Calculations on beta-nickel(III) oxyhydroxide (C2/m) with r2SCAN+U yield a density of 4.55 g/cm³ and a ΔE vs. competing phases of 26 meV/atom. Experiment gives NiO(OH) (β) a density of 4.62 g/cm³ (powder, X-ray diffraction).
Calculations on Ta2ReNi2 (I4/mmm) with DFT-r2SCAN yield a density of 15.53 g/cm³, a ΔE vs. competing phases of 21 meV/atom, an energy of cohesion of 6.93 eV per atom and a total DOS at the Fermi energy of 0.42 per eV per atom.
Calculations on Li3VO4 (I-42m) with DFT-PBE yield a density of 2.59 g/cm³, a ΔE vs. competing phases of 15 meV/atom and an energy of cohesion of 5.21 eV per atom.
With DFT-r2SCAN, we obtain for HfNi2IrB2 (P6_222) a density of 13.02 g/cm³, a ΔE vs. competing phases of 23 meV/atom, an energy of cohesion of 6.52 eV per atom and a total DOS at the Fermi energy of 0.28 per eV per atom.
Calculations on RbFeTi3O8 (Amm2) with DFT-r2SCAN yield a density of 3.67 g/cm³, a ΔE vs. competing phases of 28 meV/atom and an energy of cohesion of 6.11 eV per atom.
Calculations on Fe2SiO6 (P4_2/mnm) with r2SCAN+U yield a density of 4.66 g/cm³ and a ΔE vs. competing phases of 184 meV/atom.
With r2SCAN+rVV10, we obtain for Sr2ScO3F (P4/nmm) a density of 4.58 g/cm³, a ΔE vs. competing phases of 23 meV/atom and an energy of cohesion of 6.13 eV per atom.
Calculations on YTiGe (I4/mmm) with DFT-r2SCAN yield a density of 5.47 g/cm³, a ΔE vs. competing phases of -50 meV/atom, an energy of cohesion of 5.04 eV per atom and a total DOS at the Fermi energy of 0.45 per eV per atom.
Calculations on Mg7Zr2S11 (C2/m) with r2SCAN+rVV10 yield a density of 3.04 g/cm³, a ΔE vs. competing phases of 42 meV/atom and an energy of cohesion of 4.61 eV per atom.
With DFT-PBE, we obtain for LiBaP (P6_3/mmc) a density of 3.78 g/cm³ and an energy of cohesion of 3.28 eV per atom.
Calculations on CoFe2SnO6 (R3) with r2SCAN+U yield a density of 5.94 g/cm³ and a ΔE vs. competing phases of 48 meV/atom.
With DFT-r2SCAN, we obtain for LiLaSi (I4_1md) a density of 4.12 g/cm³, a ΔE vs. competing phases of 117 meV/atom, an energy of cohesion of 3.89 eV per atom and a total DOS at the Fermi energy of 0.06 per eV per atom.